r²SCAN gives the (001) surface of ε-Cu3Sn [Pmmn] (ending in Sn over Cu) a work function of 4.57 eV.

r²SCAN+rVV10 with HSE06 band edges predicts that a vacancy on the Te sublattice (V_{Te}) in hexagonal zinc telluride [P63mc, hexagonal] (remark: further charges may be stable) has a zero-phonon energy for hole capture at a centre of charge +1 of 1.20 eV, a lattice reorganization energy λ (h⁺ capture, initial q = +1) of 0.86 eV, a mean energy of the phonons coupled to hole capture by a centre of charge +1 of 11 meV, a lower limit on the Huang–Rhys factor for hole capture by a center of charge +1 of 74.5 and a classical activation energy for non-radiative capture of a hole by the defect with charge +1 of 0.04 eV.

r²SCAN gives O migration by the interstitial mechanism in SiC [F-43m] (3C, charge 0) (remark: r2SCAN's barrier changed by +0.33 eV from the smaller supercell to the larger, so it may not be converged in the cell's size) a 3D migration barrier of 2.85 eV.

r²SCAN+rVV10 with HSE06 band edges gives Cr on Sn's site in β-SnS [Cmcm] (remark: By its imaginary polar vibration the perfect crystal would distort at 0 K, and these numbers are for the undistorted form) a no. of unpaired e⁻ (charge +1) of 3 and a no. of unpaired e⁻ (charge 0) of 4.